Calculated properties

RPBE ΔSCF on r2SCAN+rVV10 geometries predicts that a Si atom (in SiH; bonded to H, and to 4 Ni and Si of the surface) of reacted SiH2 (split into SiH (on Ni and Si) and H (on Ni)) on clean (010) face of orthorhombic NiSi (Pnma, shortest axis b) (adsorption density 0.89 nm⁻²) (remark: not checked against measurements; the thin slab distorts; the surface is metastable, as it has a lower form; other products may be lower) has a core-level Si 2p3/2 binding-energy shift (relative to Si bonded to 2 H in gaseous SiH2, after adding the adsorbate-free surface's work function) of -3.95 eV. PBEsol ΔSCF on r2SCAN+rVV10 geometries predicts that a Si atom (in SiH3; bonded to 3 H, and to O of the surface; one of 2 alike) of reacted Si2H6 (split into H3OSi (with O from the slab, with no bond to the surface) and SiH3 (on O)) on bare non-crystalline InGaZnO₄ (adsorption density 0.86 nm⁻²) (remark: not checked against measurements; one small patch, and a learned potential made the glass; other products may be lower) has a core-level Si 2p3/2 binding-energy shift (relative to Si bonded to 3 H and Si in gaseous Si2H6) of 0.26 eV. PBEsol ΔSCF on r2SCAN+rVV10 geometries gives a Si atom (bonded to 4 O) of intact adsorbed Si(OEt)4 on clean Ru(0001) (adsorption density 0.99 nm⁻²) (remark: not checked against measurements; the hole is probably overscreened in this small cell) a core-level Si 2p3/2 binding-energy shift (relative to Si bonded to 4 O in gaseous Si(OEt)4, after adding the adsorbate-free surface's work function) of 1.01 eV. r2SCAN ΔSCF on r2SCAN+rVV10 geometries gives a Si atom (in C4H11OSi; bonded to O and 2 C, and to O of the surface) of the adsorbed product of the step O-H* + SiMe3(OEt) → O-SiMe2(OEt)* + CH4 on α-cristobalite SiO₂ (101) with silanol number α_OH = 4.9 nm⁻² (single silanols) (adsorption density 0.61 nm⁻²) (remark: not checked against measurements; the product may have lower forms) a core-level Si 2p3/2 binding-energy shift (relative to Si bonded to O and 3 C in gaseous SiMe3(OEt)) of 1.36 eV, an initial-state part of the Si 2p3/2 shift (relative to Si bonded to O and 3 C in gaseous SiMe3(OEt)) of 1.80 eV and a final-state (screening) part of the Si 2p3/2 shift (relative to Si bonded to O and 3 C in gaseous SiMe3(OEt)) of -0.44 eV.